rhombohedral GaAlO3 (space group R-3, rhombohedral), ion: Cu, by: interstitial
functional: the learned potential PET-MAD (on structures that it relaxed and DFT didn't)
activation energy for interstitial copper hopping from a machine-learning force field: 1.92 eV
E_m (Cu_i, 3D, MLIP): 1.92 eV

Sr2MgGe2O7 (space group P-421m), ion: Cu, by: interstitial
functional: the learned potential PET-MAD (on structures that it relaxed and DFT didn't)
activation energy for interstitial copper hopping from a machine-learning force field: 1.44 eV
E_m (Cu_i, 3D, MLIP): 1.47 eV